Cs3AgO (P6_3/mmc, #194); LDA (remark: doubtful: it includes the strain energy of another functional's geometry); formation energy from the elements: -0.7 eV atom⁻¹
CuGeSb2Te5 (P3m1), -1.5% uniaxial strain along [1-100], other dimensions held; rev-vdW-DF2; electronic DOS in a window of about ±0.2 eV centered on the Fermi energy: 0.452 states/eV per atom; energy difference ΔE with respect to the unstrained lattice: 1.307 meV/atom; stress along the uniaxial loading direction (positive for tension): -1.048 GPa
TiTaN2 (P4/mmm, #123), +2% equibiaxial strain in (001); PET-OMat-S (machine-learned potential); energy difference ΔE with respect to the unstrained lattice: 16.15 meV/atom; avg. in-plane stress (+ = tension): 12.19 GPa
rock-salt ZrN (Fm-3m); PBE; electronic DOS g(EF): 0.340 states/eV per atom; ⟨vF⟩: 10.11 10⁵ m/s